SrCaH2Cl2 (space group P4mm, no. 99) was studied in r2SCAN, where its electrons per atom (filled shells, H 1s) equals 1.7, its band centre from the valence band top (filled shells, H 1s) equals -0.67 eV, its electrons per atom (filled shells, Cl 3p) equals 5.8 and its band centre from the valence band top (filled shells, Cl 3p) equals -2.55 eV. Within r2SCAN, Zr2InGa2 (space group P4/mbm, no. 127) is found to have a mean Bader basin volume (Zr) of 16.4 Å³, a mean Bader basin volume (In) of 23.1 Å³ and a mean Bader basin volume (Ga) of 20.4 Å³. Within r2SCAN+rVV10, SmYbSe3 (space group Cmcm, no. 63) is found to have a nearest neighbours (Yb–Se) of 2.73 Å and a nearest neighbours (Sm–Se) of 2.88 Å. LuNi2B2 (space group C2/c, no. 15) was studied in r2SCAN, where its colour CIELAB (L*) equals 77, its colour CIELAB (a*) equals -1, its colour CIELAB (b*) equals 6 and its colour CIELAB (C*) equals 6.